RuI3 in C2/m by DFT-LDA -> N(E) within ~0.2 eV of EF 1.287 states/eV per atom, largest atomic spin magnetic moment 0.000 μ_B
intermetallic Mn4CoPdNi2 in Cmmm, at 10 GPa by r²SCAN -> N(E) within ~0.2 eV of EF 1.146 states/eV per atom, degree of spin polarisation around EF -8.94 %, largest atomic spin magnetic moment 3.230 μ_B